First-principles data

compound	symmetry	theory	remark	result
Sc$_2$C	Fd$\bar{3}$m	DFT-PBEsol	-	N(E) within ~0.4 eV of E$_F$ 0.796 states/eV per atom
Fe2Ta2TeSe5	Pm	rVV10	not the ground state	N(E) within ~0.4 eV of E$_F$ 0.606 states/eV per atom; spin polarization near the Fermi level 4.17 %; Voigt–Reuss–Hill shear modulus 20.93 GPa; VRH-averaged elastic modulus E 52.66 GPa; Γ-point frequency of the computational cell's topmost phonon branch 284.2 cm^-1; maximum atom-resolved spin moment 1.874 Bohr magnetons
IrRhPt$_4$Al$_4$	C2/m	r2SCAN+rVV10	-	N(E) within ~0.4 eV of E$_F$ 0.226 states/eV per atom
Ta2CrMn3	R-3m	DFT (r2SCAN)	doubtful	N(E) within ~0.4 eV of E$_F$ 0.751 states/eV per atom; spin polarization near the Fermi level 25.40 %; Voigt–Reuss–Hill shear modulus 120.5 GPa; VRH-averaged elastic modulus E 289.8 GPa; elastic modulus C$_{11}$ 341.0 GPa; elastic modulus C$_{12}$ 65.20 GPa